crystal & space group & system & theory & remark & lowest eigenvalue of the elastic dipole tensor in charge state 0 (positive for lattice expansion) [eV] & intermediate eigenvalue of the elastic dipole tensor in charge state 0 (positive for lattice expansion) [eV] & largest principal value of the elastic dipole tensor in charge state 0 (positive for lattice expansion) [eV] \\
\hline
wurtzite AlN & P63mc & Si on N's site, in its lowest form at each charge & HSE06 & not checked against measurements & 19.6 & 25.2 & 26.3 \\